Calculated properties

- CdIn2GeO6 (space group R3): DFT-PBEsol Hill shear modulus 57.82 GPa, polycrystalline Young's modulus (Hill) 155.1 GPa, C11 284.3 GPa, C12 154.8 GPa, C13 101.8 GPa
- LuInW2O8 (space group P-3m1): PET-MAD-S 1.6 (machine-learned potential) Hill shear modulus 13.90 GPa, polycrystalline Young's modulus (Hill) 36.42 GPa, C11 70.65 GPa, C12 35.01 GPa, C13 16.47 GPa, C33 36.08 GPa
- Sc6CoNi3Zn2 (space group I4mm): PET-OMat-S (machine-learned potential) Hill shear modulus 39.93 GPa, polycrystalline Young's modulus (Hill) 104.7 GPa, Γ-point frequency of the computational cell's topmost phonon branch 259.4 cm^-1, mixing enthalpy with respect to P4/mmm Sc3Co2Zn and P4/mmm Sc3Ni2Zn 4.185 meV atom⁻¹, ν_VRH 0.311, vL (polycrystal) 5.255 km s⁻¹
- LiMgPtBi (space group F-43m): PET-MAD-S 1.6 (machine-learned potential) Hill shear modulus 17.79 GPa, polycrystalline Young's modulus (Hill) 49.25 GPa, C11 79.85 GPa, C12 66.60 GPa, C44 33.57 GPa, ν_VRH 0.384
- ScAl2N3 (space group I-4m2): GAM Hill shear modulus 67.51 GPa, polycrystalline Young's modulus (Hill) 178.0 GPa, C11 317.9 GPa, C12 40.77 GPa, C13 128.8 GPa
- Na8Se3O (space group Pm-3m): DFT-PBEsol Hill shear modulus 13.48 GPa, polycrystalline Young's modulus (Hill) 34.83 GPa, Γ-point frequency of the computational cell's topmost phonon branch 256.0 cm^-1, ν_VRH 0.292, vL (polycrystal) 4.159 km s⁻¹, aggregate shear-wave velocity VS 2.253 km s⁻¹
- AuCuF6 (space group R-3): DFT-PBEsol Hill shear modulus 19.00 GPa, polycrystalline Young's modulus (Hill) 45.72 GPa, C11 46.51 GPa, C12 -0.57 GPa, C13 24.47 GPa, C33 66.29 GPa
- In3AlAs3Sb (space group Pmm2): DFT-PBEsol Hill shear modulus 26.36 GPa, polycrystalline Young's modulus (Hill) 68.08 GPa, ν_VRH 0.291, empirically predicted hardness HV 3.980 GPa, vL (polycrystal) 4.126 km s⁻¹, aggregate shear-wave velocity VS 2.238 km s⁻¹
- CsKAgSb (space group P21/m): DFT-PBEsol Hill shear modulus 8.55 GPa, polycrystalline Young's modulus (Hill) 22.12 GPa, ν_VRH 0.293, vL (polycrystal) 2.525 km s⁻¹, aggregate shear-wave velocity VS 1.367 km s⁻¹
- BaCuSn (space group Imm2): PET-OMat-S (machine-learned potential) Hill shear modulus 23.38 GPa, polycrystalline Young's modulus (Hill) 57.91 GPa, ν_VRH 0.238, vL (polycrystal) 3.311 km s⁻¹, aggregate shear-wave velocity VS 1.941 km s⁻¹, θD from elastic constants 209.7 K
- InGa3N4 (space group Cm): PET-OMAD-S (machine-learned potential) Hill shear modulus 80.99 GPa, polycrystalline Young's modulus (Hill) 208.9 GPa, Γ-point frequency of the computational cell's topmost phonon branch 659.4 cm^-1, mixing enthalpy with respect to P63mc InN and P63mc GaN 48.05 meV atom⁻¹, ν_VRH 0.289, empirically predicted hardness HV 12.23 GPa
- InAl3Sb3As (space group R3m): DFT-PBEsol Hill shear modulus 26.58 GPa, polycrystalline Young's modulus (Hill) 68.35 GPa, C11 91.36 GPa, C12 36.79 GPa, C13 29.71 GPa, C33 103.6 GPa